Simulation summary

CsKLaBiSe4 in P2/m was studied in SevenNet-0 (machine-learned potential), where its polycrystalline transverse sound velocity equals 1.590 km/s and its Debye temperature from elastic wave velocities equals 162.3 K. NbVAs2Te2 in C2/c was studied in PET-OMat-S (machine-learned potential), where its polycrystalline transverse sound velocity equals 2.806 km/s and its Debye temperature from elastic wave velocities equals 338.9 K. Zn2Ge2Sb3P in C2 was studied in DFT-PBEsol, where its polycrystalline transverse sound velocity equals 2.447 km/s and its Debye temperature from elastic wave velocities equals 274.5 K. Within PET-OMat-S+D3(BJ) (machine-learned potential), Sr2Ca6SiGe3 in Pm is found to have a polycrystalline transverse sound velocity of 2.646 km/s and a Debye temperature from elastic wave velocities of 287.2 K. Within MACE-MPA-0 (machine-learned potential), Sr2Pb2SiGe in Pmn21 is found to have a polycrystalline transverse sound velocity of 1.310 km/s and a Debye temperature from elastic wave velocities of 142.5 K. Sr2ZnSbP in Ima2 was studied in MACE-MPA-0 (machine-learned potential), where its polycrystalline transverse sound velocity equals 2.055 km/s and its Debye temperature from elastic wave velocities equals 222.2 K. Within MACE-MPA-0 (machine-learned potential), Mg3La2YZn6In3 in F222 is found to have a polycrystalline transverse sound velocity of 2.371 km/s and a Debye temperature from elastic wave velocities of 278.7 K. Sr2PtZn in Amm2 was studied in DFT-PBEsol, where its polycrystalline transverse sound velocity equals 1.728 km/s and its Debye temperature from elastic wave velocities equals 189.7 K. AlIn3S4 in Pm was studied in DFT-PBEsol, where its polycrystalline transverse sound velocity equals 2.135 km/s and its Debye temperature from elastic wave velocities equals 249.9 K. Within MACE-MPA-0 (machine-learned potential), Mg2Zn4S5Se in P1 is found to have a polycrystalline transverse sound velocity of 2.726 km/s and a Debye temperature from elastic wave velocities of 325.4 K. HgZnS2 in Cm was studied in DFT-PBEsol, where its polycrystalline transverse sound velocity equals 1.948 km/s and its Debye temperature from elastic wave velocities equals 232.5 K. Within MACE-MPA-0 (machine-learned potential), Mg2Cd4S4TeSe in Cm is found to have a polycrystalline transverse sound velocity of 1.852 km/s and a Debye temperature from elastic wave velocities of 205.5 K. Li8SrCaBi4 in P2/m was studied in MACE-MPA-0 (machine-learned potential), where its polycrystalline transverse sound velocity equals 2.102 km/s and its Debye temperature from elastic wave velocities equals 239.7 K. BaSr2SnO in P4/mmm was studied in AM05, where its polycrystalline transverse sound velocity equals 2.570 km/s and its Debye temperature from elastic wave velocities equals 275.9 K. Within MACE-MPA-0 (machine-learned potential), VWCo2Ge2 in Pmn21 is found to have a polycrystalline transverse sound velocity of 2.397 km/s and a Debye temperature from elastic wave velocities of 341.9 K. Within SevenNet-0+D3(BJ) (machine-learned potential), Zn2CdHgTe2Se2 in C2 is found to have a polycrystalline transverse sound velocity of 1.373 km/s and a Debye temperature from elastic wave velocities of 151.3 K. Within MACE-MPA-0 (machine-learned potential), ScNbFeSiGe in Cm is found to have a polycrystalline transverse sound velocity of 3.343 km/s and a Debye temperature from elastic wave velocities of 443.2 K. Within DFT-PBEsol, YbNi2AsP in Fmm2 (remark: doubtful: it relaxed to a cell whose proportions differ from the given one's by over 8%) is found to have a polycrystalline transverse sound velocity of 2.664 km/s and a Debye temperature from elastic wave velocities of 363.1 K. Ti5Re2Mo in Pmm2 was studied in PET-OMAD-S (machine-learned potential), where its polycrystalline transverse sound velocity equals 2.529 km/s and its Debye temperature from elastic wave velocities equals 338.3 K. CaMgTi4O8 in Amm2 was studied in DFT-PBEsol, where its polycrystalline transverse sound velocity equals 4.478 km/s and its Debye temperature from elastic wave velocities equals 689.6 K. Zn3Cd2S4Se in P1 was studied in Stillinger-Weber (force field), where its polycrystalline transverse sound velocity equals 2.753 km/s and its Debye temperature from elastic wave velocities equals 324.4 K. Ga4B2N4AsP in Cm was studied in DFT-r2SCAN, where its polycrystalline transverse sound velocity equals 4.579 km/s and its Debye temperature from elastic wave velocities equals 662.0 K. Within DFT-PBEsol, MgCdHgS3 in Imm2 is found to have a polycrystalline transverse sound velocity of 1.849 km/s and a Debye temperature from elastic wave velocities of 214.7 K. TaNb3P8 in P1 was studied in MACE-MPA-0 (machine-learned potential), where its polycrystalline transverse sound velocity equals 3.531 km/s and its Debye temperature from elastic wave velocities equals 466.6 K.